Simulation summary

HfCpCl3 adsorbed on Hf/N-terminated HfN(100)
functional: rev-vdW-DF2
minimum adsorbate–surface Hf–N distance: 2.30 angstrom
minimum Hf(ads)-Hf(surf) bond distance: 3.09 angstrom
minimum adsorbate–surface C–Hf distance: 2.79 angstrom
minimum adsorbate–surface Cl–Hf distance: 2.54 angstrom
d_max(Hf-C) within the adsorbate: 2.54 angstrom
maximum C-C bond length within the adsorbate: 1.43 angstrom

substrate-free HfO₂ film with a thickness of 4 cation layers, cut parallel to the (100) plane of the polar Pca21 crystal, polar axis c, with 2 H2O taken up on each face per 25 Å² cell
functional: PBEsol on r2SCAN+rVV10 geometries
remark: the same calculation in r2SCAN+rVV10 missed its lab check
surface formation energy (mean of both faces, relative to the crystal and free H2O at 0 K): -0.18 J m⁻²

monoclinic zirconium(IV) oxide, silicon–magnesium defect pair (Si_Zr–Mg_Zr), charge -2, C1 symmetry, local vibrational mode: the highest of 3
functional: PBEsol at r2SCAN's lattice
remark: its lab check passed, but had no case like this; the structure may be metastable in r2SCAN
wave number within the harmonic approximation: 888 cm-1

Ti grain boundary diffusion along the Σ9 (221)[11̄0] symmetric tilt boundary in fcc Ir
functional: RPBE
remark: the same calculation in r2SCAN missed its lab check
relative energy of substitutional Ti, referenced to the most stable Ti state there: 0.00 eV
energy of substitutional Ti paired with an Ir-site vacancy, relative to the lowest-energy Ti state there: 1.19 eV
relative energy of the Ti interstitial or interstitialcy, referenced to the most stable Ti state there: 2.60 eV